{"formula": "Ag4TeO5", "sg": "C2/c, No. 15", "xc": "r2SCAN", "electron density-of-states effective mass [mₑ]": 0.58, "conduction band effective density of states N_c at room temperature [per cm³]": 1.1e+19, "splitting between the lowest and second-lowest conduction bands [eV]": 1.15, "effective mass of a hole (m*_h) [mₑ]": 6.3, "m*_DOS,h [mₑ]": 11, "effective density of states in the valence band at room temperature [per cm³]": 8.8e+20}
{"formula": "Ag2AuSiS4", "sg": "I-42m, No. 121", "xc": "r2SCAN", "imaginary dielectric function ε_2 (interband only) at 3 eV": 3.6, "imaginary dielectric function ε_2 (interband only) at 5 eV": 6.6}